{"compound": "amorphous InGaZnO4", "system": "O atom (bonded to 1 Ga and 2 Zn; to 1 In, 1 Ga and 2 Zn without the defect; 3.34 Å from the defect) at an O vacancy holding one H (charge +1; as H on metal; the missing O was bonded to 2 Ga and 1 Zn; nearest metals Zn at 2.2 Å, Ga at 2.2 Å, Ga at 2.4 Å, Zn at 2.8 Å and Ga at 3.2 Å)", "method": "HSE06 on r2SCAN geometries", "remark": "such values missed their lab check; a learned potential made the glass", "¹⁷O C_Q [MHz]": 5.51}